Calculated properties

crystal	space group	case	method	result
trigonal NiPb<sub>4</sub>	P3<sub>1</sub>21, No. 152	-	BEEF-vdW	DOS near E<sub>F</sub> (about ±0.4 eV) 0.531 states/eV per atom
WTi2IrO8	Cmm2	+1.5% uniaxial strain along [001]	PBEsol	DOS near E<sub>F</sub> (about ±0.4 eV) 0.231 states/eV per atom; total energy per atom referenced to zero strain 1.749 meV/atom; longitudinal stress in uniaxial tension (+) or compression (−) 3.570 GPa
monoclinic Hg<sub>3</sub>SnTe<sub>3</sub>S	Cm, No. 8	-	LDA	DOS near E<sub>F</sub> (about ±0.4 eV) 0.282 states/eV per atom
rhombohedral Y<sub>3</sub>Pd<sub>2</sub>Sn<sub>7</sub>	R-3m, No. 166	-	PBEsol	DOS near E<sub>F</sub> (about ±0.4 eV) 0.597 states/eV per atom
monoclinic W<sub>6</sub>Si<sub>3</sub>C<sub>2</sub>N	P2, No. 3	-	LDA	DOS near E<sub>F</sub> (about ±0.4 eV) 0.482 states/eV per atom
orthorhombic Hf<sub>3</sub>Co<sub>6</sub>B<sub>3</sub>Si<sub>2</sub>Ge	Fmm2, No. 42	under biaxial strain of -2.25% in the (001) plane, other dimensions fixed	PBEsol	DOS near E<sub>F</sub> (about ±0.4 eV) 0.504 states/eV per atom; total energy per atom referenced to zero strain 20.84 meV/atom; ⟨σ<sub>∥</sub>⟩ (tension positive) -13.56 GPa
orthorhombic PdAgCuO<sub>4</sub>	Imma, No. 74	-	BLYP	DOS near E<sub>F</sub> (about ±0.4 eV) 0.485 states/eV per atom
Co2Ni2AlSn	Pmc21	-	PBEsol	DOS near E<sub>F</sub> (about ±0.4 eV) 0.937 states/eV per atom; spin polarization near E<sub>F</sub> -44.08 %; maximum local spin moment 0.888 Bohr magnetons
monoclinic Ni<sub>4</sub>AgPdSn<sub>8</sub>	C2/m, No. 12	-2% isotropic strain within the (001) plane	r2SCAN	DOS near E<sub>F</sub> (about ±0.4 eV) 0.324 states/eV per atom; total energy per atom referenced to zero strain 8.857 meV/atom; ⟨σ<sub>∥</sub>⟩ (tension positive) -3.655 GPa
Pd4Mg3Al	P4/mmm	P4/mmm order with 50% unlike pairs	AM05	DOS near E<sub>F</sub> (about ±0.4 eV) 0.364 states/eV per atom
monoclinic Ag<sub>2</sub>ZnAsSeS<sub>3</sub>	Cm, No. 8	ordered Cm structure with 67% unlike-atom pairs	PBEsol	DOS near E<sub>F</sub> (about ±0.4 eV) 0.313 states/eV per atom; energy relative to the ordered P1 structure 12.89 meV/atom
monoclinic NiGa<sub>2</sub>P<sub>3</sub>	Cm, No. 8	-	SCAN	DOS near E<sub>F</sub> (about ±0.4 eV) 0.484 states/eV per atom